{"formula": "amorphous-phase Zr₂Al₂O₇", "case": "one Kr atom, at the saddle point of the hop through one cell's limiting aperture, centered 1.01 Å from the closest atom of the undeformed glass, nearest contact Kr–O 2.64 Å", "xc": "r²SCAN+rVV10", "remark": "a learned potential made the glass; bonds of the glass change; the gas only turns or shifts at the saddle; the barrier is only a lower bound for its path; a lower path may be missing", "atoms-in-molecules (AIM) charge on krypton [e]": -0.03, "maximum host-atom displacement [Å]": 1.97, "strain energy stored in the glass [eV]": 4.45}
{"formula": "acetic acid adsorbed on fluorinated α-Al2O3(0001), with 5.1 terminal F and 5.1 bridging F per nm²", "case": "adsorbed without dissociation, 0.73/nm²", "xc": "r²SCAN+rVV10", "remark": "a bond of the surface opens", "surface distortion energy [eV]": 1.10, "ΔE_def of the adsorbate [eV]": 0.21, "adsorbate-surface interaction energy E_int at the adsorbed geometry [eV]": -3.24, "non-local van der Waals contribution to the adsorption energy [eV]": -0.26}
{"formula": "α-cristobalite SiO₂(101) surface with OSiMe3 and OH densities of 2.4 and 2.4 nm⁻²", "case": "reaction O-H* + ZnEt2 → O-ZnEt* + C2H6 (first ligand exchange), cell area 1.63 nm²", "xc": "HSE06-D3(BJ)//r²SCAN+rVV10", "calculated HOMO–LUMO gap of the thin slab before reaction (including surface states) [eV]": 6.73, "highest occupied level of the slab relative to the vacuum level before the reaction [eV]": -7.51, "position of the initial slab's lowest empty electronic state relative to E_vac [eV]": -0.79, "calculated E_gap (thin slab, incl. surface states, TS) [eV]": 5.72, "calculated thin-slab band gap with surface states for the product surface after any gaseous product has desorbed [eV]": 6.22, "vacuum-aligned highest occupied eigenvalue of the slab in the final state without any gas-phase product [eV]": -7.02}
{"formula": "thermal ALD of NiAl on Al/Ni-terminated NiAl(110) from Ni(dmap)2, then Al(C2H5)3", "case": "doses: 10 Pa for 2 s then 100 Pa for 10 s, with 5 s purges, dmap: 1-dimethylamino-2-propoxide", "xc": "a mean-field microkinetic model on r²SCAN+rVV10//rev-vdW-DF2 (worse than guessing on published processes)", "remark": "this model missed its lab check; growth from the precursor alone may be false; the model has no sink for the precursor's carbon, so any that stays limits growth; no growth of NiAl, with solid C favoured; that may be false, as this functional puts deposition too far uphill", "net Al loading per cycle at T = 100 °C [atoms/nm²]": 0.00, "net Ni loading per cycle at T = 100 °C [atoms/nm²]": 0.0051, "net Al loading per cycle at T = 200 °C [atoms/nm²]": 0.00, "net Ni loading per cycle at T = 200 °C [atoms/nm²]": 0.00}
{"formula": "amorphous-phase ZnSnO₃", "case": "reaction Sn-O + H2O → Sn-OH + H-O of one molecule with one Sn-O bond, for one 2.15 Å Sn–O bond chosen for a low-energy transition state, attacked Sn bonded to 6 O, leaving O bonded to 2 Sn and 1 Zn at 102° and 103° to that bond", "xc": "r²SCAN on r²SCAN+rVV10 geometries", "remark": "not checked against measurements; a learned potential made the glass; other bonds change too; the search is unsure in glasses with a metal", "pre-reactive complex energy relative to the separated reactants (free molecule and empty glass) [eV]": -0.24}
{"formula": "amorphous In-Ga oxide (In:Ga = 3:1)", "case": "O atom (bonded to 3 In and 1 Ga; 3.18 Å from the defect) at an O vacancy (charge +2; the missing O was bonded to 2 In and 1 Ga; nearest metals In at 2.3 Å, Ga at 2.3 Å, In at 2.4 Å, Ga at 3.2 Å and In at 3.4 Å)", "xc": "LAK on r²SCAN geometries", "remark": "such values missed their lab check; a learned potential made the glass; includes a lasting rearrangement of the glass", "¹⁷O NMR quadrupolar coupling parameter C_Q [MHz]": 1.79}
{"formula": "baddeleyite (ZrO₂)", "case": "Sc–vacancy defect pair (Sc_Zr–V_O), charge +2, spin 1/2, on the O site with 3 Zr at a mean 2.09 Å, about C1 symmetry, nucleus: O with 3 Zr at 2.05 to 2.22 Å, 2.59 Å from the atom with the most spin", "xc": "DD-PBE0 on HSE06 geometries", "a_iso(¹⁷O) [MHz]": -16.5, "anisotropic part b of the ¹⁷O hyperfine interaction (A∥ = a_iso + 2b) [MHz]": -15.5, "oxygen-17 quadrupole coupling constant (QCC) [MHz]": -1.81, "Voronoi spin population of the atom [electrons]": 0.091}
{"formula": "Ti(CH3)Cl3 adsorbed on Al-terminated γ-TiAl(110) precovered with 6.6 C2H5 per nm²", "case": "supercell area of 1.37 nm²", "xc": "optB88-vdW//rev-vdW-DF2", "remark": "the same calculation in rev-vdW-DF2 missed its lab check on clean surfaces; the surface itself rearranges; an adsorbed state may be short-lived; may include a further rebuilding of the surface", "binding energy to the surface (negative if bound) [eV]": -0.65}
{"formula": "amorphous multicomponent oxide with In, Ga and Zn cations in a mole ratio of 2:3:1", "case": "In atom (with a share of the trapped electrons; neighbours O at 2.12, 2.23, 2.36 and 2.37 Å; nearest metal Zn at 2.66 Å; 3.88 Å from the defect) at an O vacancy with one H 6.0 Å away (charge -1; as H on metal; the missing O was bonded to 1 In and 2 Ga; the metals nearest to the vacant site are In at 2.0 Å, Zn at 2.3 Å, Ga at 2.5 Å, Ga at 3.0 Å and In at 3.1 Å)", "xc": "r²SCAN", "remark": "not checked against measurements; a learned potential made the glass; it may ionize in a larger cell; metals trap two of the electrons, and in HSE06 such forms are almost never as stable as charge +1; without the cell's charged background, about 0.2 eV higher per unit of positive charge; with the core hole its sign may differ", "initial-state contribution to the In 1s binding energy shift from the average over In atoms in the defect-free film [eV]": 0.25, "initial-state contribution to the In 1s binding energy shift, referenced to the same atom with no defect present [eV]": 0.72}
{"formula": "interstitial H in non-crystalline In-W oxide of metal ratio In:W = 5:1", "case": "site-averaged", "xc": "r²SCAN + transition-state theory", "remark": "a learned potential made the glass; not checked against measurements; in r2SCAN it would probably ionise first at some sites", "base-10 logarithm of the transition-state-theory rate (per second) of the lowest-barrier H hop between metal neighbors, q = -1, 100 °C": 4.1, "base-10 logarithm of the transition-state-theory rate (per second) of the lowest-barrier H hop between metal neighbors, q = -1, 250 °C": 6.6, "base-10 logarithm of the transition-state-theory rate (per second) of the lowest-barrier H hop between metal neighbors, q = -1, 400 °C": 8.0}
{"formula": "polar orthorhombic (Pca21) HfO₂ with Mg on 6.25% of the cation sites and compensating vacancies on 3.12% of the O sites", "case": "(111) film, +2% biaxial strain, Hf₃₀Mg₂O₆₂ SQS cell, homogeneous polarization switching via Pbcm with O crossing the cation planes", "xc": "r²SCAN+rVV10", "average volume per cation in the transition-state structure [Å^3]": 33.40, "calculated band gap (at the transition state) [eV]": 3.70}
{"formula": "β-Si₃N₄", "sg": "P6₃/m", "case": "Al–B defect pair (Al_Si–B_Si), charge -1, spin 1/2, about Cs symmetry, nucleus: N with 3 Si at 1.73 to 1.75 Å, 2.84 Å from the atom with the most spin, mean of 2 alike", "xc": "HSE", "¹⁴N A-tensor eigenvalue of smallest magnitude [MHz]": 0.80, "¹⁴N A-tensor eigenvalue of intermediate magnitude [MHz]": 0.81, "largest-magnitude principal value of the ¹⁴N hyperfine tensor [MHz]": 11.9, "core contribution to A_iso(¹⁴N) [MHz]": -3.52}
{"formula": "SiHCl3 adsorbed on fluorinated rutile SnO2(110), with 4.7 terminal F and 4.7 bridging F per nm²", "case": "coverage 0.78 per nm², intact", "xc": "r²SCAN+rVV10", "remark": "at best metastable, as a reacted form is lower in r2SCAN+rVV10", "shortest nonbonded Cl···F distance between adsorbate Cl and surface F [Å]": 3.02, "largest change in Si-Cl bond length on adsorption [Å]": 0.011, "largest change in Si-H bond length on adsorption [Å]": 0.000}
{"formula": "HfO₂(1̄11) (monoclinic, hydroxylated, 2.3 terminal OH nm⁻² + 2.3 bridging OH nm⁻²)", "case": "Cl atom (bonded to Hf, and to Hf of the surface) of intact adsorbed HfCp2Cl2, surface coverage 0.76 nm⁻²", "xc": "r²SCAN ΔSCF on r²SCAN+rVV10 geometries", "remark": "its lab check passed, but had no case like this", "EB(Cl 2p3/2) (adsorbate-free surface E_vac = 0, calibrated to one experimental line) [eV]": 203.42}
{"formula": "hydrogen-terminated germanium (110) with one Ge-H bond per top-layer atom", "case": "etch step (*Ge)(*GeH)GeF2 + HF(g) + HF(g) → (*GeH)GeF3 + *GeH + HF(g) (HF breaking the Ge-Ge back bond, with a second HF as the proton's relay; once the site has reacted with 1 HF), cell area 1.36 nm²", "xc": "r²SCAN+rVV10", "change in zero-point energy on co-adsorption of the two molecules before they react [eV]": 0.15, "zero-point energy correction to the reaction energy from separated reactants to separated products [eV]": 0.01}
{"formula": "the gas-phase ligand exchange WH3Cl2 + AlH3 → WH4Cl + AlH2Cl", "xc": "ωB97M-V//ωB97X-D3(BJ)", "Eckart transmission coefficient for the highest-energy transition state at 100 °C": 1, "Eckart transmission coefficient for the highest-energy transition state at 200 °C": 1, "Eckart transmission coefficient for the highest-energy transition state at 300 °C": 1, "Eckart transmission coefficient for the highest-energy transition state at 400 °C": 1}
{"formula": "hexagonal Re", "sg": "P6₃/mmc", "case": "freestanding 1.78-nm-thick (0001)-oriented thin film, 8-layer slab at 300 K, current in the [112̄0] direction", "xc": "PBEsol on rescaled r²SCAN geometries", "remark": "not checked against measurements", "width-normalized ballistic conductance at ΔEF = -0.2 eV [G₀/nm]": 31.5, "width-normalized ballistic conductance at ΔEF = -0.1 eV [G₀/nm]": 27.7, "width-normalized ballistic conductance at ΔEF = +0.1 eV [G₀/nm]": 23.1, "width-normalized ballistic conductance at ΔEF = +0.2 eV [G₀/nm]": 23.8}
{"formula": "hexagonal La2O3", "sg": "P-3m1", "case": "Zr on La's site next to interstitial H, charge +2, C1 symmetry, atom: the defect's H, with 1 O, 1 Zr and 2 La as neighbours", "xc": "r²SCAN", "remark": "the structure may be metastable in r2SCAN; further local modes may be missing", "maximum eigenvalue of the atom's 3×3 on-site Hessian block (all other atoms frozen) [eV/Å²]": 35.0, "second-largest eigenvalue of the single-atom Hessian (all other atoms frozen) [eV/Å²]": 4.34, "on-site force constant along the softest direction (all other atoms fixed) [eV/Å²]": 2.94, "decrease in harmonic zero-point energy on replacing hydrogen with deuterium [meV]": 89}
{"formula": "interstitial hydrogen close to the interface between Al₂O₃ and Al₀.₂₅Ga₀.₇₅N(0001)", "case": "5.0 Å into the Al0.25Ga0.75N from interface 2, the N face, (000-1), of Al0.25Ga0.75N against Al2O3, bonded to 1 N at charge +1, bonded to 2 Al + 1 Ga at charge -1", "xc": "HSE", "remark": "one site in one model; one charge is only metastable; this method missed its lab check", "(+1/0) charge transition level above the VBM of Al₀.₂₅Ga₀.₇₅N [eV]": 4.43, "EC − Et (+1/0, Al₀.₂₅Ga₀.₇₅N) [eV]": -0.71, "ε(+1/0) − E_VBM, a-Al₂O₃ [eV]": 5.47, "trap depth below the conduction band of amorphous Al₂O₃, +1/0 transition [eV]": -0.04}
{"formula": "zircon-type HfSiO₄", "case": "Al–Ti defect pair (Al_Si–Ti_Hf), charge +1, spin 1, about C1 symmetry, nucleus: Al with 4 O at 1.69 to 1.80 Å, part of the defect, 1.8 Å from the atom with the most spin", "xc": "PBEsol on HSE06 geometries", "e²qQ/h of ²⁷Al [MHz]": -12.4, "Voronoi spin population of the atom [electrons]": -0.006}
{"formula": "cubic CoSi₂", "sg": "Fm3̄m", "case": "cleavage fracture on a (111) plane decorated with Ir_Co substitutional defects, fluorite lattice, Ir sheet at 2.05 per nm² = 1 per 4 2D primitive cells, neutral cell, interplanar spacing at the cut 1.53 Å, Si termination on both cleaved faces", "xc": "r²SCAN+rVV10 on r²SCAN geometries", "remark": "not checked against measurements", "change in the work of rigid separation from the pure host value, per iridium atom [eV]": -0.46, "ideal cleavage strength (rigid separation, estimated at the opening where the r2SCAN stress peaks) [GPa]": 30.3, "relative change in peak traction compared with the pure crystal, estimated at the r2SCAN peak opening [%]": -4.8}
{"formula": "the reaction Ir(acac)3* → Ir(acac)2* + acac* on Ir(100)", "case": "acac: acetylacetonate", "xc": "RPBE//rev-vdW-DF2", "remark": "this method puts whole depositions too far uphill", "reaction energy for separately adsorbed reactants and products [eV]": -1.36}
{"formula": "NH₂ adsorbed on bare Si(111), with adatoms and rest atoms (2×2)", "case": "adsorbed without dissociation, 0.65/nm²", "xc": "HSE06-D3//r²SCAN+rVV10", "remark": "the same calculation in r2SCAN+rVV10 missed its lab check; the gap nearly closes, so it's sensitive to the cell and method", "ΔE_ads (negative means binding) [eV]": -3.70}
{"formula": "the aqueous cleavage of the Ti-N bond of TiF3-NH2 (a cluster model of the oxidised surface of a nitride of Ti) by OH⁻", "case": "3 further explicit waters, etchant at 1 mol/L, hydrolysis", "xc": "ωB97M-V/SMD//B3LYP-D4", "remark": "this method missed its lab check; includes the metal's uptake of water; the metal may hold too few waters", "G_rel of the reactant complex (RC) at 25 °C, with the infinitely separated reactants set to zero [kJ/mol]": -153.2, "ΔGTS relative to the free reactants for Ti–N bond scission at 25 °C [kJ/mol]": -124.0, "Gibbs free energy of the product complex relative to the separated reactants at 25 °C [kJ/mol]": -142.7}